DFT results

| Formula | Space group | Method | Formation energy from the elements [eV/atom] |
|---|---|---|---|
| Ta2CN | Cm | MACE-MPA-0 (machine-learned potential) | -0.66 |
| RbBiO2 | R-3m | PBE | -1.23 |
| TaZr2NbSi4 | Pmmm | PET-MAD-S 1.6 (machine-learned potential) | -0.38 |
| ScTiH4 | R-3m | PET-MAD-S 1.6 (machine-learned potential) | -0.60 |